First-principles data

the gas-phase reaction AlH3(NEtMe2) + HF → AlH2F(NEtMe2) + H2
functional: ωB97M-V//PBE0-D3(BJ)
ΔH_298K for the reaction: -182.9 kJ/mol
reaction Gibbs free energy at 298 K and 1 bar: -175 kJ/mol
reaction Gibbs free energy at 500 K and 1 bar: -170 kJ/mol
reaction Gibbs free energy at 700 K and 1 bar: -166 kJ/mol